hexagonal NaCs2As (space group P63/mmc, No. 194); HSEsol; average electron effective mass 0.16 m₀
tetragonal SnMg2SiAs4 (space group I-4, No. 82); GGA-PBEsol; average electron effective mass 0.10 m₀
monoclinic AlCrSe3 (space group P21/m, No. 11), two-dimensional (2D) nanosheet, 1 layer; r²SCAN+rVV10; average electron effective mass 0.94 m₀
hexagonal PbMgSSe (space group P-6m2, No. 187); GGA-PBEsol; average electron effective mass 0.69 m₀
monoclinic In2Tl3I5 (space group C2/m, No. 12); GGA-PBEsol (remark: doubtful); average electron effective mass 0.26 m₀
monoclinic Mg6SeS5 (space group Pm, No. 6); r²SCAN+rVV10; average electron effective mass 0.26 m₀
Ba2MgBi2 (space group Ibam); LDA; average electron effective mass 0.07 m₀
monoclinic HgCdMg2Se4 (space group Cm, No. 8); GGA-PBEsol; average electron effective mass 0.11 m₀
Al3BP3As (space group Pmm2); r²SCAN; average electron effective mass 0.40 m₀
monoclinic Al2Ga5InAs8 (space group C2, No. 5); GGA-PBEsol; average electron effective mass 0.04 m₀
La2InGaO6 (space group C2/m); r²SCAN; average electron effective mass 0.45 m₀
orthorhombic Ga2InAs2Sb (space group Imm2, No. 44); HSE06; average electron effective mass 0.03 m₀